Calculated properties

When the reaction Mg-O + HF → Mg-F + H-O of one molecule with one Mg-O bond in glassy MgSiO3 (one representative scissile bond (2.03 Å), attacked Mg centre bound to 5 O, leaving-group O bound to 1 Si and 2 Mg at 121° and 124° to the scissile bond) is calculated with r²SCAN+rVV10 (remark: this method missed its lab check on reaction energies; a learned potential made the glass; other bonds change too; the search is unsure in glasses with a metal; the molecule falls apart with no barrier; the attacked bond doesn't fully break), the reaction free energy ΔG (T = 25 °C, p = 1 bar for each gas) is -0.13 eV, the reaction free energy ΔG (T = 400 °C, p = 1 bar for each gas) is 0.45 eV and the reaction free energy ΔG (T = 900 °C, p = 1 bar for each gas) is 1.21 eV.
We ran r²SCAN+rVV10 on the reaction Ga-O + HF → Ga-F + H-O of one molecule with one Ga-O bond in glassy InGaZnO4 (for one 1.91 Å Ga–O bond chosen for a low-energy transition state, attacked Ga bonded to 5 O, leaving O bonded to 2 Ga and 1 In at 104° and 105° to that bond) (remark: this method missed its lab check on reaction energies; a learned potential made the glass; other bonds change too; the search is unsure in glasses with a metal; the molecule falls apart with no barrier) and found that its reaction free energy ΔG (T = 25 °C, p = 1 bar for each gas) is -0.70 eV, its reaction free energy ΔG (T = 400 °C, p = 1 bar for each gas) is -0.12 eV and its reaction free energy ΔG (T = 900 °C, p = 1 bar for each gas) is 0.63 eV.